We ran vdW-DF-cx on VSi2 in I4/mmm and found that its density of states within about 0.2 eV of the Fermi level is 0.406 states/eV per atom, its mean Fermi velocity is 5.061 10⁵ m/s and its energy relative to the P6422 structure is 66.93 meV/atom.

When orthorhombic AgCu3Ni2Sn2 in Amm2, orthorhombic ((010) in-plane biaxial strain of +3%, no out-of-plane cell relaxation) is calculated with DFT (LDA), the density of states within about 0.2 eV of the Fermi level is 0.495 states/eV per atom.